r2SCAN + spin-orbit coupling predicts that Ca2Pd2Ge [Fdd2] (remark: The undoped crystal's own electrons and holes change the coefficient by 10 μV/K or more up to 10²⁰ per cm³ at 300 K, up to 10²¹ at 600 K and up to 10²¹ at 900 K, and the second set's often at heavier doping and lower temperature too. Those values, of which some even have their sign reversed, hang on the overlap, and on giving electrons and holes the same relaxation time. HSE06 gives these bands no gap) has an intrinsic charge-carrier density (ni, 300 K) of 4.1e+20 cm⁻³, an intrinsic charge-carrier density (ni, 600 K) of 5.3e+20 cm⁻³ and an intrinsic charge-carrier density (ni, 900 K) of 7.3e+20 cm⁻³.
HSE06 + spin-orbit coupling gives PbS3 [P2_1/m] an intrinsic charge-carrier density (ni, 300 K) of 7.4e+13 cm⁻³, an intrinsic charge-carrier density (ni, 600 K) of 7.9e+16 cm⁻³ and an intrinsic charge-carrier density (ni, 900 K) of 1.2e+18 cm⁻³.
HSE06 + spin-orbit coupling gives Hf2ZrNiPd3As4 [Pm] an intrinsic charge-carrier density (ni, 300 K) of 1.9e+20 cm⁻³, an intrinsic charge-carrier density (ni, 600 K) of 2.5e+20 cm⁻³ and an intrinsic charge-carrier density (ni, 900 K) of 3.4e+20 cm⁻³.
HSE06 + spin-orbit coupling gives Ba5Bi2O2 [P4/mmm] an intrinsic charge-carrier density (ni, 300 K) of 9.3e+16 cm⁻³, an intrinsic charge-carrier density (ni, 600 K) of 1.5e+18 cm⁻³ and an intrinsic charge-carrier density (ni, 900 K) of 5.7e+18 cm⁻³.
r2SCAN + spin-orbit coupling predicts that CaTe2 [I4/mcm] (remark: The undoped crystal's own electrons and holes change the coefficient by 10 μV/K or more up to 10¹⁸ per cm³ at 300 K, up to 10¹⁹ at 600 K and up to 10²⁰ at 900 K, and the second set's often at heavier doping and lower temperature too. Those values, of which some even have their sign reversed, hang on the gap, and on giving electrons and holes the same relaxation time. r2SCAN usually makes a gap too narrow. HSE06 gives these bands a gap of 0.58 eV) has an intrinsic charge-carrier density (ni, 300 K) of 1.4e+17 cm⁻³, an intrinsic charge-carrier density (ni, 600 K) of 6e+18 cm⁻³ and an intrinsic charge-carrier density (ni, 900 K) of 2.7e+19 cm⁻³.
HSE06 + spin-orbit coupling predicts that BaMg2Bi2 [P-3m1] has an intrinsic charge-carrier density (ni, 300 K) of 1.8e+14 cm⁻³, an intrinsic charge-carrier density (ni, 600 K) of 1.5e+17 cm⁻³ and an intrinsic charge-carrier density (ni, 900 K) of 1.9e+18 cm⁻³.
HSE06 + spin-orbit coupling predicts that CaAgAs [P-62m] has an intrinsic charge-carrier density (ni, 300 K) of 8.5e+17 cm⁻³, an intrinsic charge-carrier density (ni, 600 K) of 3.6e+18 cm⁻³ and an intrinsic charge-carrier density (ni, 900 K) of 7.7e+18 cm⁻³.
HSE06 + spin-orbit coupling gives Cd5TeS4 [R3m] an intrinsic charge-carrier density (ni, 300 K) of 1e+16 cm⁻³, an intrinsic charge-carrier density (ni, 600 K) of 5.3e+17 cm⁻³ and an intrinsic charge-carrier density (ni, 900 K) of 2.6e+18 cm⁻³.